Calculated properties

## a free-standing (001) film of 6 cation layers cut from monoclinic (P21/c) HfO2, 2×1 cell, bare, doped with 2 Y for Hf and 1 O vacancy per 53 Å² cell, dopants in the outermost cation layer
r²SCAN on r²SCAN+rVV10 geometries results
remark: the same calculation in r2SCAN+rVV10 missed its lab check; the doped film is only metastable with the dopants in the middle
ΔE_seg of Y from the middle of the slab (favorable if < 0): -1.042 eV per Y

## free-standing α-Al2O3(0001) thin film (corundum, R-3c, 7 cation layers), indexed on a 4.8 × 4.8 × 13.0 Å cell, 2×2 cell, bare, doped with 1 Y for Al per 78 Å² cell, dopants in the outermost cation layer
r²SCAN+rVV10 results
remark: this method missed its lab check
ΔE_seg of Y from the middle of the slab (favorable if < 0): -2.098 eV per Y

## a free-standing (-111) film of 6 cation layers cut from monoclinic (P21/c) Hf0.5Zr0.5O2, Hf and Zr in alternate planes, bare, doped with 2 Y for Hf and 1 O vacancy per 44 Å² cell, dopants in the second cation layer
r²SCAN+rVV10 results
remark: this method missed its lab check; includes a move of the O vacancy to the surface
ΔE_seg of Y from the middle of the slab (favorable if < 0): -0.533 eV per Y

## free-standing (100) slab of polar orthorhombic (Pca21) ZrO2 with 6 cation layers, c as the polar axis, adsorbate-free 1×2 supercell of area 51 Å² containing 2 Y_Zr and 1 V_O, dopants in the first cation layer from the surface
LDA on r²SCAN+rVV10 geometries results
remark: the same calculation in r2SCAN+rVV10 missed its lab check; the doped film is only metastable; the doped film is only metastable with the dopants in the middle
ΔE_seg of Y from the middle of the slab (favorable if < 0): -0.475 eV per Y